{"compound": "VCrMo2N4", "space_group": "P-3m1", "method": "DFT-PBE", "remark": "doubtful", "a-axis lattice constant [Å]": 2.805, "c [Å]": 10.88, "density [g/cm3]": 7.854, "average nearest-neighbor distance [Å]": 2.086, "shortest N–neighbor distance in the first coordination shell [Å]": 2.047, "maximum distance from N to its first-shell neighbors [Å]": 2.181}
{"compound": "rhombohedral CuGaInO₄", "space_group": "R3m", "method": "DFT-PBE", "D(E) averaged from about 0.2 eV below to about 0.2 eV above EF [states/eV per atom]": 0.300, "spin polarization near the Fermi level [%]": -88.51, "maximum site-projected spin moment [Bohr magnetons]": 0.617}
{"compound": "rhombohedral CdMgS₂", "space_group": "R3̄m", "system": "uniaxial strain ∥ [112̄0]: -2.4%", "method": "SevenNet-l3i5 (machine-learned potential)", "E_strain [meV per atom]": 3.333, "tension-positive uniaxial stress [GPa]": -2.308}
{"compound": "monoclinic Ga₄In₄SSe₇", "space_group": "Pm", "method": "PBE+D3(BJ)", "atomic volume [A^3/atom]": 26.5}